DFT results

MgHgO2 (R-3m), Cu incorporated on the Mg sublattice (CuMg), 1 in 13 by HSE06 hybrid DFT (remark: doubtful: it includes the strain energy of another functional's geometry) => substitution energy 4.8 eV
Ru2Pt5AgAl7 (Cm), Ge substituting for Al (site 4 of 7), 1 in 21 by PET-MAD-S 1.6 (machine-learned potential) => substitution energy 0.6 eV